At the r²SCAN level, tetragonal VTiHf₂As₂ (P-4m2, No. 115) shows a magnetization M of 0.00 μB per atom.
At the r²SCAN level, Ba3Zn2Sc2As2O5 (I4/mmm) shows a magnetization M of 0.00 μB per atom.